{"formula": "the reaction Si2H6* → 2 SiH3* on Ru/Si-terminated CsCl-type RuSi(110) precovered with 3.1 PF3 per nm²", "case": "0.97 nm² cell", "xc": "r²SCAN+rVV10//rev-vdW-DF2", "remark": "the same calculation in rev-vdW-DF2 missed its lab check on clean surfaces' barriers; the barrier may be too low, as DFT didn't follow the whole path", "E_a of the reverse step, with the products adsorbed apart as the reference [eV]": 1.23, "E_a,app (from the gas-phase reactant) [eV]": -1.48, "difference in gas-referenced transition-state energy between the covered and clean surfaces (covered − clean) [eV]": 0.59}
{"formula": "HCHO(ads) → HCO(ads) + H(ads) on Ru(0001) at a PhEt precoverage of 1.3 nm⁻²", "case": "1.59 nm² cell, PhEt: ethylbenzene", "xc": "RPBE//rev-vdW-DF2", "remark": "an adsorbed state may be short-lived", "E_a of the reverse step, with the products adsorbed apart as the reference [eV]": 0.60}
{"formula": "AlH(CH3)2* → Al(CH3)2* + H* on Al-terminated θ-CuAl2(001) with 6.8 I/nm² preadsorbed", "case": "slab cell with a surface area of 1.46 nm²", "xc": "rev-vdW-DF2", "remark": "this method missed its lab check on clean surfaces' barriers; the surface itself rearranges; the layer rearranges into a higher form than its reference, and a lower one may exist", "E_a of the reverse step, with the products adsorbed apart as the reference [eV]": 1.04}
{"formula": "Si3H8* dissociating to SiH3SiHSiH3* + H* on Co/Si-terminated CoSi(100) at 3.2 Me-amd/nm²", "case": "1.56 nm² cell, Me-amd: N,N'-dimethylacetamidinate", "xc": "optB88-vdW//rev-vdW-DF2", "remark": "the same calculation in rev-vdW-DF2 missed its lab check on clean surfaces' barriers; the layer rearranges into a lower form than its reference; the layer has a lower arrangement that the search missed; the barrier may be far too high, as the path may not begin at the reactant's lowest pose", "E_a of the reverse step, with the products adsorbed apart as the reference [eV]": 1.01}
{"formula": "the reaction HCOOH* → HCO* + OH* on Mo(110) precovered with 2.3 acac per nm²", "case": "1.75 nm² cell, acac: acetylacetonate", "xc": "r²SCAN+rVV10//rev-vdW-DF2", "remark": "the same calculation in rev-vdW-DF2 missed its lab check on clean surfaces' barriers; the layer rearranges into a higher form than its reference, and a lower one may exist; the layer rearranges into a lower form than its reference; the layer has a lower arrangement that the search missed", "E_a of the reverse step, with the products adsorbed apart as the reference [eV]": 2.12}
{"formula": "reaction Si3H8* → SiH3SiH2* + SiH3* on Si-terminated tetragonal WSi2(112) precovered with 4.8 CH3 per nm²", "case": "slab cell with a surface area of 1.24 nm²", "xc": "RPBE//rev-vdW-DF2", "remark": "the layer rearranges into a higher form than its reference, and a lower one may exist; the barrier may be too high, as the path starts above the reactants' lowest state; DFT didn't follow the whole path", "E_a of the reverse step, with the products adsorbed apart as the reference [eV]": 0.83}
{"formula": "reaction Al(CH3)3* → Al(CH3)2* + CH3* on the Al/Ir termination of IrAl(110) precovered by Cl at 7.8 per nm²", "case": "slab cell with a surface area of 1.02 nm²", "xc": "RPBE//rev-vdW-DF2", "remark": "the layer rearranges into a higher form than its reference, and a lower one may exist; only an estimate, as no saddle converged", "E_a of the reverse step, with the products adsorbed apart as the reference [eV]": 0.35}
{"formula": "H elimination from adsorbed SiH2Cl2 to adsorbed SiHCl2 on Si-terminated IrSi(011) (lattice axes b < a < c) carrying 8.9 Cl/nm²", "case": "slab cell with a surface area of 1.57 nm²", "xc": "rev-vdW-DF2", "remark": "this method missed its lab check on clean surfaces' barriers; the layer rearranges into a higher form than its reference, and a lower one may exist; an adsorbed state may be short-lived", "E_a of the reverse step, with the products adsorbed apart as the reference [eV]": 1.59}
{"formula": "TaCl* → Ta* + Cl* on Si-terminated TaSi2(10-12) with 15.7 Si/nm² preadsorbed", "case": "slab cell with a surface area of 1.53 nm²", "xc": "optB88-vdW//rev-vdW-DF2", "remark": "the same calculation in rev-vdW-DF2 missed its lab check on clean surfaces' barriers; the surface itself rearranges; the layer rearranges into a lower form than its reference; an adsorbed state may be short-lived; the layer has a lower arrangement that the search missed; the layer rearranges into a higher form than its reference, and a lower one may exist; the layer is metastable; only an estimate, as no saddle converged", "E_a of the reverse step, with the products adsorbed apart as the reference [eV]": 0.47}
{"formula": "reaction SiH2I2* → SiH2I* + I* on Si-terminated NbSi2(10-12) precovered with 7.8 CH3 per nm²", "case": "slab cell with a surface area of 1.53 nm²", "xc": "r²SCAN+rVV10//rev-vdW-DF2", "remark": "the same calculation in rev-vdW-DF2 missed its lab check on clean surfaces' barriers; the surface itself rearranges; an adsorbed state may be short-lived; the saddle has no imaginary mode on a rigid slab; the layer rearranges into a higher form than its reference, and a lower one may exist; may include a further rebuilding of the surface; an earlier saddle may be higher", "E_a of the reverse step, with the products adsorbed apart as the reference [eV]": 1.64}
{"formula": "reaction cyclo[C(CHCH2)CHCHCHCH]* → cyclo[C(CCH2)CHCHCHCH]* + H* on Ni-terminated δ-Ni2Si(100) (axes b < a < c) precovered with 15.3 Si per nm²", "case": "slab cell with a surface area of 1.05 nm²", "xc": "optB88-vdW//rev-vdW-DF2", "remark": "the same calculation in rev-vdW-DF2 missed its lab check on clean surfaces' barriers; the surface itself rearranges; the barrier may be too high, as the path starts above the reactants' lowest state", "E_a of the reverse step, with the products adsorbed apart as the reference [eV]": 1.36}
{"formula": "MoCl* → Mo* + Cl* on Si-terminated Mo3Si(110) with 5.9 O/nm² precoverage", "case": "slab cell with a surface area of 1.35 nm²", "xc": "r²SCAN+rVV10//rev-vdW-DF2", "remark": "the same calculation in rev-vdW-DF2 missed its lab check on clean surfaces' barriers; the layer rearranges into a higher form than its reference, and a lower one may exist; the barrier may be too high, as the path starts above the reactants' lowest state", "E_a of the reverse step, with the products adsorbed apart as the reference [eV]": 0.28}
{"formula": "CO2* dissociation to CO* + O* on O/Ir(211) with an initial coverage of 5.5 O atoms/nm²", "case": "slab cell with a surface area of 1.09 nm²", "xc": "RPBE//rev-vdW-DF2", "E_a of the reverse step, with the products adsorbed apart as the reference [eV]": 1.39, "E_a,app (from the gas-phase reactant) [eV]": 1.51}
{"formula": "Cl loss from SiHCl3* to give SiHCl2* and Cl* on the Si-terminated (112) facet of tetragonal-phase MoSi2 already carrying 6.5 Br adatoms per nm²", "case": "slab cell with a surface area of 1.24 nm²", "xc": "RPBE//rev-vdW-DF2", "remark": "the surface itself rearranges; the layer rearranges into a higher form than its reference, and a lower one may exist; the layer has a lower arrangement that the search missed; the barrier may be too high, as the path starts above the reactants' lowest state; counts from the reactant's rearranged layer; the top may be too high, as its layer is in a higher form than the reactant's", "E_a of the reverse step, with the products adsorbed apart as the reference [eV]": 1.90}
{"formula": "H elimination from adsorbed SiH3Cl to adsorbed SiH2Cl on Si-terminated PtSi(011) (lattice axes b < a < c) carrying 17.7 Pt/nm²", "case": "slab cell with a surface area of 1.58 nm²", "xc": "RPBE//rev-vdW-DF2", "remark": "an adsorbed state may be short-lived; the path may rise further; only an estimate, as no saddle converged; further bonds break past the saddle; the top lies below the separated reactants or products", "E_a of the reverse step, with the products adsorbed apart as the reference [eV]": 1.32}
{"formula": "Si3H8(ads) → SiH3SiH2SiH2(ads) + H(ads) on C54 TiSi2(111) (Si termination, CH3CH(CH3)O precoverage 4.4 nm⁻²)", "case": "slab cell with a surface area of 1.36 nm²", "xc": "RPBE//rev-vdW-DF2", "remark": "the surface itself rearranges; the layer rearranges into a higher form than its reference, and a lower one may exist; the layer has a lower arrangement that the search missed; the saddle has no imaginary mode on a rigid slab; counts from the reactant's rearranged layer; the top may be too high, as its layer is in a higher form than the reactant's; the search may have missed a lower arrangement of the layer; the barrier may be too low, as DFT didn't follow the whole path", "E_a of the reverse step, with the products adsorbed apart as the reference [eV]": 1.72}